Computed values

ScB3O6 [C2]
functional: DFT-r2SCAN
ΔHf: -2.88 eV atom⁻¹

CdClF [R-3m]
functional: r2SCAN+rVV10
ΔHf: -1.98 eV atom⁻¹

Cu2 Ru1 Y3 [P4/mmm]
functional: DFT-r2SCAN
ΔHf: -0.29 eV atom⁻¹

Al1 B2 Mg2 Rh5 [P4/mbm]
functional: DFT-r2SCAN
ΔHf: -0.76 eV atom⁻¹

Au1 Ba6 N1 P2 [P21/c]
functional: r2SCAN+rVV10
ΔHf: -0.90 eV atom⁻¹

Ba2 Mn2 S5 [P4/mmm]
functional: DFT-r2SCAN
ΔHf: -1.54 eV atom⁻¹

As1 Mn1 O1 Rb1 [Pmc21]
functional: DFT-r2SCAN
ΔHf: -1.05 eV atom⁻¹

Ba2PaO4 [Pbam]
functional: DFT-r2SCAN
ΔHf: -3.33 eV atom⁻¹

Sr2TbInS5 [Cmc21]
functional: DFT-r2SCAN
ΔHf: -1.99 eV atom⁻¹

NaLiYCl5 [C2/c]
functional: r2SCAN+rVV10
ΔHf: -2.38 eV atom⁻¹

KTa5O13 [Pbcm]
functional: DFT-r2SCAN
ΔHf: -3.07 eV atom⁻¹

S2 Tb1 Tl1 [R-3m]
functional: r2SCAN+rVV10
ΔHf: -1.73 eV atom⁻¹

Ce2ZrGeN5 [Cmc21]
functional: DFT-r2SCAN
ΔHf: -1.32 eV atom⁻¹

Ca8 Pt2 Rh1 [Cm]
functional: DFT-r2SCAN
ΔHf: -0.50 eV atom⁻¹

Ga8 In1 Ru3 Y3 [Pm-3m]
functional: DFT-r2SCAN
ΔHf: -0.63 eV atom⁻¹

Ag6 Hf1 Y1 [Pmm2]
functional: DFT-r2SCAN
ΔHf: -0.11 eV atom⁻¹

Ba2AlSb2 [Ibam]
functional: r2SCAN+rVV10
ΔHf: -0.95 eV atom⁻¹

Pd3 Se2 [C2/c]
functional: DFT-r2SCAN
ΔHf: -0.24 eV atom⁻¹

Cl8 Cs1 Pu1 Sr2 [Pmmm]
functional: r2SCAN+rVV10
ΔHf: -2.64 eV atom⁻¹

Nb1 Ta1 W2 [F-43m]
functional: DFT-r2SCAN
ΔHf: -0.06 eV atom⁻¹

Am1 Na1 O2 [I41/amd]
functional: DFT-r2SCAN
ΔHf: -2.60 eV atom⁻¹

ZrTeSeS [P21/m]
functional: r2SCAN+rVV10
ΔHf: -1.21 eV atom⁻¹

Hf2Ti2Al3 [P6/mmm]
functional: DFT-r2SCAN
ΔHf: -0.46 eV atom⁻¹

Ni1 Pd1 Se3 [P21/m]
functional: DFT-r2SCAN
ΔHf: -0.23 eV atom⁻¹